[DFT (PBEsol)] AuAgS4 [P2/c], P substituting for S (site 1 of 2), 1 in 16: ΔE_sub = 0.53 eV
[PET-MAD-S 1.6 (machine-learned potential)] Ru2B3 [#194], Se-on-B substitution (6-fold site), 1 in 24: ΔE_sub = 3.69 eV
[hybrid DFT (HSE06)] V3C2 [#63], Fe-on-vanadium substitution (4-fold site), 1 in 18: ΔE_sub = 3.19 eV
[r²SCAN+D3(BJ)-ATM] Ta2CN [#187], S-on-C substitution, 1 in 8: ΔE_sub = -1.19 eV
[MACE-MPA-0+D3(BJ) (machine-learned potential)] beta-Ga2O3 [C2/m], Rh substituting for Ga (6-fold site), 1 in 12: ΔE_sub = 3.48 eV
[r²SCAN+rVV10] Li4TeO5 [#2], S-on-O substitution (site 5 of 5), 1 in 20: ΔE_sub = 3.55 eV
[SCAN] SnGe9Si2 [#115], Sb-on-Sn substitution, 1 in 4 (remark: doubtful: it includes the strain energy of another functional's geometry): ΔE_sub = 0.54 eV
[hybrid DFT (HSE06)] Sr2PtH4 [#139], Co-on-Pt substitution, 1 in 5 (remark: doubtful: it includes the strain energy of another functional's geometry): ΔE_sub = 2.07 eV
[r²SCAN+SOC] CdHg2Zn2S5 [#160], Al-on-Cd substitution, 1 in 4: ΔE_sub = -0.47 eV
[hybrid DFT (HSE06)] Cd4OF6 [#137], H-on-F substitution (site 1 of 2), 1 in 24: ΔE_sub = 3.99 eV
[DFT (PBEsol)] Ge7Si3 [#119], Ga-on-Ge substitution (site 3 of 4), 1 in 21: ΔE_sub = 0.26 eV
[DFT (LDA)] PbTe3 [#129], Bi-on-Pb substitution, 1 in 8: ΔE_sub = 0.36 eV